Calculations on ThCo₃ in R-3m with r2SCAN yield a formation energy from the elements of -0.04 eV/atom.
With r²SCAN+rVV10, fully quasi-harmonic, we obtain for Cs₂GeF₆ (cesium hexafluorogermanate) in Fm-3m a fully quasi-harmonic mean linear thermal expansivity at T = 300 K computed with r2SCAN of 69.2 ppm/K.